Si0.5Ge0.5(100)-(2×1), with one Cl on each dimer atom, after adsorbing 13.1 O per nm², 1.23 nm² cell / r2SCAN+rVV10 (remark: a rebuilt layer, which a real surface needn't reach; one random arrangement of the alloy) / mean Bader charge (added O bonded to 2 Si, with at least one of those over 0.6 Å above it) -1.69 e / mean O-Si bond length (added O bonded to 2 Si, with at least one of those over 0.6 Å above it) 1.623 Å